Compound & Case & Theory & Sb–Cd nearest-neighbour bond length for charge 0 [Å] & off-center distance of the Sb dopant, charge state 0 [Å] \\
\hline
CdTe & Sb-for-Te substitution (Sb(Te)) & r2SCAN+rVV10 & 2.73 & 0.03 \\